1. Nb7Se12 (space group C2/m): r2SCAN+rVV10 log moment slope with log volume 2.41, hydrostatic bulk modulus 54.2 GPa
2. V3LaSr2O9 (space group C2/m): r2SCAN+U elastic constant (C46) -2.2 GPa